TlCsSiTe₂S (space group #12) | r2SCAN+rVV10 | valence-band separation E_v1 − E_v2: 0.00 eV
diantimony pentoxide (Sb₂O₅) (space group #15) | r2SCAN | valence-band separation E_v1 − E_v2: 0.00 eV
BiGaTe3 (space group P21/m) | r2SCAN+rVV10 | valence-band separation E_v1 − E_v2: 0.32 eV
LiGeNbO5 (space group Pnma) | r2SCAN | valence-band separation E_v1 − E_v2: 0.00 eV
K2Cr2HAsO10 (space group P3221) | r2SCAN | valence-band separation E_v1 − E_v2: 0.00 eV
HoRb₃Sb₂Te₆ (space group #12) | r2SCAN+rVV10 | valence-band separation E_v1 − E_v2: 0.22 eV
SnCaF₆ (space group #149) | r2SCAN | valence-band separation E_v1 − E_v2: 0.00 eV
TlLi₂PS₄ (space group #121) | r2SCAN | valence-band separation E_v1 − E_v2: 0.65 eV
TeAt₃ (space group #12) | r2SCAN+rVV10 | valence-band separation E_v1 − E_v2: 0.36 eV
In2GeIBrCl2 (space group I4mm) | r2SCAN+rVV10 | valence-band separation E_v1 − E_v2: 1.68 eV
C₆H₄Cu₂N₂S₂ (space group #40) | r2SCAN+rVV10 | valence-band separation E_v1 − E_v2: 0.48 eV
BeLi₄Br₆ (space group #9) | r2SCAN+rVV10 | valence-band separation E_v1 − E_v2: 0.00 eV
PbKB₅O₉ (space group #14) | r2SCAN | valence-band separation E_v1 − E_v2: 0.00 eV
YLi₂Cl₅ (space group #63) | r2SCAN+rVV10 | valence-band separation E_v1 − E_v2: 0.23 eV
C₁₅H₁₆O₃S (space group #7) | r2SCAN+rVV10 | valence-band separation E_v1 − E_v2: 0.00 eV
LuNa₉Si₄S₁₂ (space group #5) | r2SCAN | valence-band separation E_v1 − E_v2: 0.14 eV
Ba4CaF10 (space group I4/m) | r2SCAN | valence-band separation E_v1 − E_v2: 0.00 eV
MoNb₁₅O₄₀F (space group #5) | r2SCAN | valence-band separation E_v1 − E_v2: 0.00 eV
AlVO4 (space group C2221) | r2SCAN | valence-band separation E_v1 − E_v2: 0.00 eV
ZnAgF₃ (space group #167) | r2SCAN | valence-band separation E_v1 − E_v2: 0.00 eV
RhNaCs₂I₆ (space group #225) | r2SCAN+rVV10 | valence-band separation E_v1 − E_v2: 0.00 eV
gallium trifluoride (GaF₃) (space group #227) | r2SCAN | valence-band separation E_v1 − E_v2: 0.00 eV
TbTmS4 (space group Cm) | r2SCAN | valence-band separation E_v1 − E_v2: 0.00 eV
C20H10O2 (space group C2/c) | r2SCAN+rVV10 | valence-band separation E_v1 − E_v2: 0.00 eV